DFT results

AlB2-type TiB2 (No. 191), isolated Bi solute atom
functional: DFT (r2SCAN)
solution energy of Bi relative to its pure element: 7.62 eV
enthalpy of solution of Bi at saturation: 7.62 eV
relaxation volume of the Bi solute: 14.0 Å3

Nb2V2C3 (C2/m), dilute Bi solute
functional: DFT (r2SCAN)
solution energy of Bi relative to its pure element: 6.31 eV
enthalpy of solution of Bi at saturation: 6.31 eV
relaxation volume of the Bi solute: 8.1 Å3

monoclinic Nb6C5 (No. 12), isolated Bi solute atom
functional: DFT (r2SCAN)
solution energy of Bi relative to its pure element: 5.71 eV
enthalpy of solution of Bi at saturation: 5.71 eV
relaxation volume of the Bi solute: 9.4 Å3

CoGe2 (No. 64), isolated Bi solute atom
functional: DFT (r2SCAN)
solution energy of Bi relative to its pure element: 1.45 eV
enthalpy of solution of Bi at saturation: 1.45 eV
relaxation volume of the Bi solute: 13.0 Å3

Ir2B (No. 194), isolated Bi solute atom
functional: DFT (r2SCAN)
solution energy of Bi relative to its pure element: 3.52 eV
enthalpy of solution of Bi at saturation: 3.61 eV
relaxation volume of the Bi solute: 10.2 Å3

alpha-MoGe2, isolated Bi solute atom
functional: DFT (r2SCAN)
solution energy of Bi relative to its pure element: 1.62 eV
enthalpy of solution of Bi at saturation: 1.62 eV
relaxation volume of the Bi solute: 10.7 Å3

Ir2Fe (No. 71), isolated Bi solute atom
functional: DFT (r2SCAN)
solution energy of Bi relative to its pure element: 2.02 eV
enthalpy of solution of Bi at saturation: 2.10 eV
relaxation volume of the Bi solute: 9.7 Å3

Co21Al2B6 (Fm-3m), dilute Bi solute
functional: DFT (r2SCAN)
solution energy of Bi relative to its pure element: 1.58 eV
enthalpy of solution of Bi at saturation: 1.58 eV
relaxation volume of the Bi solute: 8.6 Å3

Ti4C3 (No. 12), isolated Bi solute atom
functional: DFT (r2SCAN)
solution energy of Bi relative to its pure element: 4.84 eV
enthalpy of solution of Bi at saturation: 5.12 eV
relaxation volume of the Bi solute: 23.7 Å3

V4SiC2 (No. 63), isolated Bi solute atom
functional: DFT (r2SCAN)
solution energy of Bi relative to its pure element: 2.51 eV
enthalpy of solution of Bi at saturation: 2.51 eV
relaxation volume of the Bi solute: 11.9 Å3

ordered TiGe1.5Si0.5 (No. 20), isolated Bi solute atom
functional: DFT (r2SCAN)
solution energy of Bi relative to its pure element: 1.41 eV
enthalpy of solution of Bi at saturation: 1.41 eV
relaxation volume of the Bi solute: 15.0 Å3

CuY2Ge3 (No. 69), isolated Bi solute atom
functional: DFT (r2SCAN)
solution energy of Bi relative to its pure element: 1.74 eV
enthalpy of solution of Bi at saturation: 1.95 eV
relaxation volume of the Bi solute: 10.3 Å3

A15 Nb3Si, isolated Bi solute atom
functional: DFT (r2SCAN)
solution energy of Bi relative to its pure element: -0.36 eV
enthalpy of solution of Bi at saturation: -0.17 eV
relaxation volume of the Bi solute: 11.6 Å3

Ir8Co (No. 139), isolated Bi solute atom
functional: DFT (r2SCAN)
solution energy of Bi relative to its pure element: 2.42 eV
enthalpy of solution of Bi at saturation: 2.50 eV
relaxation volume of the Bi solute: 8.9 Å3